clean (0001) facet of Ru, reaction AlH3(NMe3) → AlH2(NMe3)* + H* (AlH3(NMe3) = trihydrido(trimethylamine)aluminium) at a full inhibitor layer of (dimethylamino)trimethylsilane (bound by SiMe3(NMe2) → SiC5H14N* + ½ H2; 1.9 per nm²), less one molecule per cell,, 1.57 nm² cell, gas at 10 Pa / transition-state theory on r²SCAN+rVV10 (remark: not checked against measurements; an unconfirmed saddle; with estimated vibrations) / log10 of the reactive sticking coefficient at 250 °C: 0.0
clean TiN(100), reaction Co(iPr-amd)2 → C16H33CoN4* + H* (by C-H scission, with the H going to the surface's N; Co(iPr-amd)2 = bis(N,N'-diisopropylacetamidinato)cobalt), 1.78 nm² cell / optB88-vdW//r²SCAN+rVV10 (remark: r2SCAN+rVV10 missed its lab check on barriers) / transition-state energy relative to the separated reactants: -2.06 eV